Computed values

crystal; space group; theory; remark; energy relative to the composition-weighted average of ScAs and TiAs in their P63/mmc forms [meV atom⁻¹]
ScTi7As8; Cm, monoclinic; BEEF-vdW; doubtful: it includes the strain energy of another functional's geometry; 11.35